Simulation summary

| Compound | Symmetry | System | Theory | Electron work function [eV] |
|---|---|---|---|---|
| Ta₃VW₄ intermetallic | P4/mmm, tetragonal | (110) slab, 9.0 Å film | r²SCAN | 4.8 |
| BaCuGe3 | - | (100) film, about 9 Å thick (on the ordered crystal's own axes), with Au for the outermost Cu | r²SCAN | 3.7 |